Calculated properties

Formula	Space group	Case	Functional	Remark	Result
ruthenium monosilicide (RuSi)	Pm-3m	vacancy-mediated migration of niobium, substituting for Si, as a complex with a vacant Si site	RPBE on r2SCAN geometries	the same calculation in r2SCAN missed its lab check; may not be converged with the cell's size	extrinsic diffusion activation energy (fixed vacancy concentration) 3.39 eV
titanium-doped ZrO2, antipolar orthorhombic phase (Pbca), dopant concentration 12.5% of cation sites	-	epitaxially strained to the (001) plane of the polar phase at +2% biaxial strain, in its own lowest-energy orientation, single Zr28Ti4O64 SQS	DFT-LDA	not checked against measurements	calculated VBM–CBM gap (counting any defect levels) 2.91 eV
gas-phase ion-pair formation e⁻ + La(NMe2)2(OH) → La(NMe2)2⁺ + OH⁻ + e⁻	-	-	B2GP-PLYP-D3(BJ)//ωB97X-D3(BJ)	not checked against measurements	thermodynamic threshold energy at 0 K 8.02 eV
hydroxylated α-cristobalite SiO2(101) (single silanols, 4.9 OH/nm²)	-	band of the bend of OH bonded to Si (mixed with the Si-O stretch of OH bonded to Si; the lower in wavenumber of 2 such; one mode per cell) at the reacting site before the step O-SiMe3* + AlMe2(OiPr) → O-AlMe(OiPr)* + SiMe4 (earlier: SiMe3(NMe2) binds at O-H and loses NMe2 as HNMe2), simulation cell of 1.6 nm²	rev-vdW-DF2	not checked against measurements	surface-normal component of the infrared intensity per cell 2.3 km/mol
gas-phase abstraction Ti(N(CH3)2)3Cp + CH3 → Ti(CH3NCH2)(N(CH3)2)2Cp + CH4	-	-	ωB97M-V//ωB97X-D3(BJ)	this method missed its lab check on transition metals' reaction enthalpies	molar reaction enthalpy ΔrH at T = 298 K -119.9 kJ/mol; free enthalpy of reaction ΔrG at 100 °C and 1 bar -118.9 kJ/mol; free enthalpy of reaction ΔrG at 200 °C and 1 bar -118.2 kJ/mol; free enthalpy of reaction ΔrG at 300 °C and 1 bar -117.3 kJ/mol; free enthalpy of reaction ΔrG at 400 °C and 1 bar -116.3 kJ/mol
reaction Zr(CH3)2Cp2(g) + 37/6 SiH2Cl2(g) → ZrSi2(s) + CpH(g) + 25/6 SiCl2(g) + 7/2 C2H4(g) + 13/6 H2(g) + 4 HCl(g)	-	-	optB88-vdW//rev-vdW-DF2	this method missed its lab check, putting depositions too far uphill	ΔE_rxn (electronic) 10.34 eV; ΔrG at 200 °C, pi = 1 bar for every gas 4.90 eV; ΔrG at 300 °C, pi = 1 bar for every gas 3.82 eV; ΔrG at 400 °C, pi = 1 bar for every gas 2.74 eV
Mo	Im-3m	ordered alloy with Hf on 1 of 16 Mo sites, neutral Mo15Hf cell of symmetry Pm-3m, in tension along [100], other stresses relaxed	DFT (r2SCAN)	-	d(Mo–Mo) (most elongated Mo–Mo bond, tensile strain ε = 0%) 3.209 angstrom; d(Mo–Mo) (most elongated Mo–Mo bond, tensile strain ε = 1%) 3.244 angstrom; d(Mo–Mo) (most elongated Mo–Mo bond, tensile strain ε = 2.5%) 3.297 angstrom; d(Mo–Mo) (most elongated Mo–Mo bond, tensile strain ε = 5%) 3.387 angstrom; d(Mo–Mo) (most elongated Mo–Mo bond, tensile strain ε = 7.5%) 3.479 angstrom; d(Mo–Mo) (most elongated Mo–Mo bond, tensile strain ε = 10%) 3.574 angstrom
•N≡Ga3 dangling bond with an added F, near the interface of SiO2 on polar-face GaN	-	1.1 Å deep in GaN, interface 2, N-face (000-1) GaN/SiO2	hybrid DFT (HSE06)	one site in one model; a metastable level; a lower structure may be missing; the carrier is trapped on other atoms nearby; this method missed its lab check	Et − Ev (+1/0), GaN 0.58 eV
silicon (111) surface, initially bare with a (2×2) adatom and rest-atom structure, with 5.2 × 10¹⁴ Br atoms/cm² adsorbed	-	reaction 1/2 Br2(g) → Br(surface), cell area 1.53 nm²	r2SCAN+rVV10	this method missed its lab check on metals; a rebuilt layer, which a real surface needn't reach	mean differential reaction energy over the range from zero to this coverage -2.38 eV; incremental reaction energy, averaged from 3.9 per nm² up to this coverage -2.23 eV
HfO2 (polar orthorhombic, Pca2_1) co-doped with Y on 6.25% and Ce on 3.12% of cation sites, with charge-compensating vacancies on 1.56% of the O sublattice	-	0 GPa, Hf29Y2CeO63 quasirandom supercell, single configuration	DFT-LDA	-	εr^S (static, mean) 21.9; static dielectric constant for E ∥ a (long axis), clamped cell 19.6; static dielectric constant along b at fixed strain 23.5; polar-axis (c) static dielectric constant, strain-clamped 22.8
the reaction H2O* → OH* + H* on Rh(211) precovered with 1.7 (MeCp) per nm²	-	1.78 nm² cell	optB88-vdW//rev-vdW-DF2	not checked against measurements; the layer rearranges into a lower form than its reference; the layer has a lower arrangement that the search missed	ΔrE for separately adsorbed species -0.69 eV
bare Ta(110)	-	ordered monolayer of the phosphonic acid C6H7O3P (R-PO(OH)2 → RPO3* + H2, R = phenyl), 4.35 molecules per nm², 2 per cell	rev-vdW-DF2	not checked against measurements	SAM formation energy per molecule vs the unfunctionalized surface and gas-phase precursor (negative if exothermic) -4.24 eV; reaction energy per unit area relative to the uncoated surface and gas-phase molecules (negative = favorable) -18.4 eV/nm²; surface work function prior to functionalisation 4.99 eV